Computed values

1. orthorhombic LaYMn2Rh2P4 (space group C222, No. 21): DFT (PBEsol) atomic volume 15.3 A^3/atom
2. V4Au (space group I4/m): SOGGA11 atomic volume 14.7 A^3/atom
3. rhombohedral InAl3P2As2 (space group R3m, No. 160): HSE06 hybrid DFT atomic volume 23.0 A^3/atom
4. tetragonal BaAu2GaGe (space group I-4m2, No. 119), (110)-plane biaxial strain: -2.25%: DFT (PBEsol) atomic volume 22.2 A^3/atom